First-principles data

SrBr2 (Pnnm) was studied in r²SCAN+rVV10, where its calculated bandgap equals 5.2 eV.
AgGaSiTe₄ (I4̄, No. 82) was studied in DD-RSH-CAM with spin-orbit coupling, where its calculated bandgap equals 1.6 eV.
Within DFT-HSE06, PbSnS2 (R3m) is found to have a calculated bandgap of 0.2 eV. In the lab, PbSnS2 (Pnma) shows an optical gap of 1.05 eV.
Within DFT-HSE06, KAlHF3 (P4bm) is found to have a calculated bandgap of 7.5 eV.
Within DFT-r2SCAN, ordered PtCd₀.₅Zn₀.₅ (Pmmm, No. 47) is found to have a calculated bandgap of 0.0 eV.
Within DFT-HSE06, Li₂ZrF₆ (C2/c, No. 15) is found to have a calculated bandgap of 8.6 eV.
Ga₄SiS₄ (I4̄, No. 82) was studied in DFT-HSE06, where its calculated bandgap equals 3.1 eV.
La2Ir2Si2I (I4/mmm) was studied in r²SCAN+rVV10, where its calculated bandgap equals 0.0 eV.